First-principles data

Within r²SCAN, TiV2Co6Sn3 in Immm, orthorhombic (at p = 4 GPa) (remark: without LO-TO splitting) is found to have a maximum zone-center phonon frequency (no LO-TO splitting) of 284 cm^-1.
CdY2ScC in P4/mmm, tetragonal was studied in PET-MAD-S 1.6 (machine-learned potential) (remark: without LO-TO splitting), where its maximum zone-center phonon frequency (no LO-TO splitting) equals 441 cm^-1.